First-principles data

cubic BaPbO3 (Pm-3m) by GGA-PBEsol → bulk modulus B$_0$ 112 GPa
pyrite-type PdSe$_2$(010) slab, 12.5 Å thick layer by GGA-PBEsol → DOS near E$_F$ (about ±0.2 eV) 0.462 states/eV per atom
zinc-blende MgSe(110) slab, 10.5 Å thick layer by GGA-PBEsol → surface formation energy 0.5 J m-2
SnGe$_4$STe$_4$ (Cm), Va$_{\mathrm{Ge}}^{0}$ center (next to 3 Te), 30-atom supercell, referenced to the pure elements by rev-vdW-DF2 (remark: doubtful: it includes the strain energy of another functional's geometry) → formation energy E$_f$ 0.7 eV
SrTiO$_3$ (P4/mmm), ε$_{biaxial}$ = +1.5%, strain plane (001) by HSE → calculated max. energy gap near E$_F$ 3.271 eV, calculated electronic gap between occupied and empty levels 3.271 eV; vs observed: unstrained SrTiO3 (cubic perovskite, Pm-3m): band gap 3.25 eV
rock-salt AlN(001) slab, 6.1 Å thick layer by PBEsol+D3 (remark: doubtful: it includes the strain energy of another functional's geometry) → surface formation energy 2.0 J m-2
bcc Fe, N$_{\mathrm{i}}^{0}$ center, 32-atom supercell, referenced to the pure elements by PET-OMat-S (machine-learned potential) → formation energy E$_f$ 0.2 eV
MoPAs(110) slab (Cmc2$_1$), 12.4 Å thick layer by GGA-PBE → DOS near E$_F$ (about ±0.2 eV) 0.511 states/eV per atom
Pd$_2$Ni$_3$(001) slab (C2/m), 10.9 Å thick layer by GGA-PBE → work function φ 4.8 eV
MgHg$_4$Te$_5$(100) slab (I-4m2), 9.2 Å thick layer by GGA-PBEsol → nearest-neighbor distance averaged over all atoms 2.764 Å, height difference between the highest and lowest nuclei in the film 7.493 Å, shortest interatomic distance d$_{min}$ 2.748 Å
Sc2YAlSi4O14 (C2) by GGA-PBEsol (remark: doubtful) → directionally averaged hole effective mass (harmonic mean) 2.801 m_e
Janus SnSSe (P3m1), sheet, 3 layers by DFT-LDA (remark: doubtful) → CBM depth below vacuum 6.3 eV